| Compound | Symmetry | Functional | Calculated VBM–CBM gap [eV] | experimental value |
|---|---|---|---|---|
| GeO2 (germanium dioxide) | I4/m | r²SCAN+U | 3.8 | GeO2 (rutile, P42/mnm): band gap 4.68 eV |
| Ag2CdSnSe4 | Pmn2_1 | HSE06 | 0.8 | - |
| KSr2BiTi4O12 | Pmm2 | HSE06 | 3.7 | - |
| LaRh3O6 | Pnma | HSE06 | 2.3 | - |